ScNbFe4 in P-6m2, at 5 GPa; revPBE; D(E) averaged from about 0.4 eV below to about 0.4 eV above EF 1.018 states/eV per atom; spin polarisation in the vicinity of the Fermi level -3.24 %; maximum local spin moment 1.736 μB
Mo₃WHf₂N₆ in P3m1, -2.25% biaxial strain in the (0001) plane, other dimensions held; DFT-PBEsol; D(E) averaged from about 0.4 eV below to about 0.4 eV above EF 0.324 states/eV per atom; total energy per atom referenced to zero strain 26.63 meV/atom; average of the two in-plane principal stresses (tension taken as positive) -19.06 GPa
Hf3Nb5C2N6 in Amm2, -1% biaxial strain in the (001) plane; DFT (r2SCAN); D(E) averaged from about 0.4 eV below to about 0.4 eV above EF 0.309 states/eV per atom; total energy per atom referenced to zero strain 4.198 meV/atom; average of the two in-plane principal stresses (tension taken as positive) -5.830 GPa
Cu₇Ag₂Ni₃ in P4̄m2; AM05 (remark: doubtful); D(E) averaged from about 0.4 eV below to about 0.4 eV above EF 0.570 states/eV per atom
Nb₂ZrHfO₈ in P2/m, +1.6% uniaxial strain along [001], other dimensions held; DFT-PBE (remark: doubtful); D(E) averaged from about 0.4 eV below to about 0.4 eV above EF 0.641 states/eV per atom
Ti4PtNi3Si4 in Pm, +1.2% biaxial strain in the (001) plane; vdW-DF-cx (remark: doubtful: the average over energy may be far from the value at the Fermi level itself, and can even change the other way); D(E) averaged from about 0.4 eV below to about 0.4 eV above EF 0.533 states/eV per atom
AuSn2 in Pbca, -1.5% biaxial strain in the (001) plane; SCAN; D(E) averaged from about 0.4 eV below to about 0.4 eV above EF 0.370 states/eV per atom
TaZr2NbO8 in P-4m2; DFT-PBEsol (remark: doubtful); D(E) averaged from about 0.4 eV below to about 0.4 eV above EF 0.523 states/eV per atom